tetragonal Ti2NbRh3 in P4/mmm, neutral antisite Rh on the Ti sublattice, 24 atoms per supercell, pure elements as reference; optB86b-vdW (remark: doubtful: it includes the strain energy of another functional's geometry); E_f: 1.02 eV
orthorhombic Sr3Pd4Sb4 in Pmmm, neutral antisite Sr on the Sb sublattice (3-fold site), 33 atoms per supercell, pure elements as reference; r2SCAN+SOC (remark: doubtful: it includes the strain energy of another functional's geometry); E_f: 1.76 eV
GeSi7 in Pmma, neutral Ge-on-Si antisite (site 2 of 5), 32-atom cell, Si-rich; HSE06 hybrid DFT (remark: doubtful: it includes the strain energy of another functional's geometry); E_f: 0.00 eV
tetragonal Pd5CuSe8 in I-4m2, neutral C at an interstitial site, 28 atoms per supercell, pure elements as reference; AM05 (remark: doubtful: it includes the strain energy of another functional's geometry); E_f: 3.34 eV